Calculated properties

| compound | symmetry | system | theory | result |
|---|---|---|---|---|
| TiGe2O6 | P42/mnm | temperature: 300 | Boltzmann equation in PET-MAD, on a structure that the potential relaxed and DFT didn't | direction-averaged lattice thermal conductivity at 300 K from the phonon BTE with a machine-learning interatomic potential 19.82 W/m-K; lattice thermal conductivity along the most conductive direction at 300 K from the Boltzmann transport equation with a machine-learned potential 23.92 W/m-K; smallest eigenvalue of κ_lat (ML potential, phonon BTE, T = 300 K) 17.77 W/m-K; MLIP-based Boltzmann-transport lattice thermal conductivity anisotropy (highest/lowest direction) at 300 K 1.35; average isotopically pure lattice thermal conductivity at 300 K (BTE, machine-learning potential) 20.25 W/m-K; MLIP-predicted mean relative line width of the phonon modes at 300 K from the Peierls-Boltzmann equation 1.52 % |
| MgGeN2 | Pna21 | temperature: 300 | Boltzmann equation in PET-MAD, on a structure that the potential relaxed and DFT didn't | direction-averaged lattice thermal conductivity at 300 K from the phonon BTE with a machine-learning interatomic potential 63.33 W/m-K; lattice thermal conductivity along the most conductive direction at 300 K from the Boltzmann transport equation with a machine-learned potential 67.85 W/m-K; smallest eigenvalue of κ_lat (ML potential, phonon BTE, T = 300 K) 60.38 W/m-K; MLIP-based Boltzmann-transport lattice thermal conductivity anisotropy (highest/lowest direction) at 300 K 1.12; average isotopically pure lattice thermal conductivity at 300 K (BTE, machine-learning potential) 69.68 W/m-K; MLIP-predicted mean relative line width of the phonon modes at 300 K from the Peierls-Boltzmann equation 0.41 % |
| CdMgSb₄ | F222, #22 | temperature: 300 | Boltzmann equation in PET-MAD, on a structure that the potential relaxed and DFT didn't | direction-averaged lattice thermal conductivity at 300 K from the phonon BTE with a machine-learning interatomic potential 2.39 W/m-K; lattice thermal conductivity along the most conductive direction at 300 K from the Boltzmann transport equation with a machine-learned potential 2.71 W/m-K; smallest eigenvalue of κ_lat (ML potential, phonon BTE, T = 300 K) 2.04 W/m-K; MLIP-based Boltzmann-transport lattice thermal conductivity anisotropy (highest/lowest direction) at 300 K 1.33; average isotopically pure lattice thermal conductivity at 300 K (BTE, machine-learning potential) 2.41 W/m-K; MLIP-predicted mean relative line width of the phonon modes at 300 K from the Peierls-Boltzmann equation 1.49 % |
| GaHg₂LiSe₄ | I4̄2m, #121 | temperature: 300 | Boltzmann equation in PET-MAD, on a structure that the potential relaxed and DFT didn't | direction-averaged lattice thermal conductivity at 300 K from the phonon BTE with a machine-learning interatomic potential 0.73 W/m-K; average isotopically pure lattice thermal conductivity at 300 K (BTE, machine-learning potential) 0.73 W/m-K; MLIP-predicted mean relative line width of the phonon modes at 300 K from the Peierls-Boltzmann equation 6.55 %; ratio of coherences' conductivity κC to total lattice thermal conductivity at 300 K (Boltzmann equation, machine-learned force field) 12.61 %; fraction of the scattering of heat-carrying phonons arising from four-phonon (4ph) processes at 300 K in a Boltzmann transport calculation with a machine learning interatomic potential (MLIP) 37.2 %; mean free path above which phonons carry half of the heat at 300 K (Boltzmann transport, machine-learned potential) 19.5 nm |
| KAg3Sn4Ge3Si3As12 | R3 | temperature: 300 | Boltzmann equation in PET-MAD, on a structure that the potential relaxed and DFT didn't | direction-averaged lattice thermal conductivity at 300 K from the phonon BTE with a machine-learning interatomic potential 1.66 W/m-K; average isotopically pure lattice thermal conductivity at 300 K (BTE, machine-learning potential) 1.67 W/m-K; MLIP-predicted mean relative line width of the phonon modes at 300 K from the Peierls-Boltzmann equation 1.27 %; ratio of coherences' conductivity κC to total lattice thermal conductivity at 300 K (Boltzmann equation, machine-learned force field) 9.10 %; fraction of the scattering of heat-carrying phonons arising from four-phonon (4ph) processes at 300 K in a Boltzmann transport calculation with a machine learning interatomic potential (MLIP) 5.7 %; mean free path above which phonons carry half of the heat at 300 K (Boltzmann transport, machine-learned potential) 54.9 nm |
| Cs₅GeAs₃ | Pnma, #62 | temperature: 300 | Boltzmann equation in PET-MAD, on a structure that the potential relaxed and DFT didn't | direction-averaged lattice thermal conductivity at 300 K from the phonon BTE with a machine-learning interatomic potential 0.27 W/m-K; lattice thermal conductivity along the most conductive direction at 300 K from the Boltzmann transport equation with a machine-learned potential 0.35 W/m-K; smallest eigenvalue of κ_lat (ML potential, phonon BTE, T = 300 K) 0.23 W/m-K; MLIP-based Boltzmann-transport lattice thermal conductivity anisotropy (highest/lowest direction) at 300 K 1.55; average isotopically pure lattice thermal conductivity at 300 K (BTE, machine-learning potential) 0.27 W/m-K; MLIP-predicted mean relative line width of the phonon modes at 300 K from the Peierls-Boltzmann equation 4.77 % |
| GaCsTe₂ | C2/c, #15 | temperature: 300 | Boltzmann equation in PET-MAD, on a structure that the potential relaxed and DFT didn't | direction-averaged lattice thermal conductivity at 300 K from the phonon BTE with a machine-learning interatomic potential 0.41 W/m-K; lattice thermal conductivity along the most conductive direction at 300 K from the Boltzmann transport equation with a machine-learned potential 0.50 W/m-K; smallest eigenvalue of κ_lat (ML potential, phonon BTE, T = 300 K) 0.23 W/m-K; MLIP-based Boltzmann-transport lattice thermal conductivity anisotropy (highest/lowest direction) at 300 K 2.19; average isotopically pure lattice thermal conductivity at 300 K (BTE, machine-learning potential) 0.41 W/m-K; MLIP-predicted mean relative line width of the phonon modes at 300 K from the Peierls-Boltzmann equation 3.55 % |
| W₆Cs₂Br₃Cl₁₁ | R3, #146 | temperature: 300 | Boltzmann equation in PET-OMat, on a structure that the potential relaxed and DFT didn't | direction-averaged lattice thermal conductivity at 300 K from the phonon BTE with a machine-learning interatomic potential 0.17 W/m-K; lattice thermal conductivity along the most conductive direction at 300 K from the Boltzmann transport equation with a machine-learned potential 0.17 W/m-K; smallest eigenvalue of κ_lat (ML potential, phonon BTE, T = 300 K) 0.16 W/m-K; MLIP-based Boltzmann-transport lattice thermal conductivity anisotropy (highest/lowest direction) at 300 K 1.06; average isotopically pure lattice thermal conductivity at 300 K (BTE, machine-learning potential) 0.17 W/m-K; MLIP-predicted mean relative line width of the phonon modes at 300 K from the Peierls-Boltzmann equation 7.59 % |